Simulation summary

SrBi2O4 (space group C2/c)
functional: r2SCAN+U
theoretical density: 7.00 g/cm³
energy above the lowest-energy combination of other phases: -23 meV atom⁻¹
experiment: SrBi2O4 (C2/m): density = 7.392 g/cm³ (from XRD lattice parameters)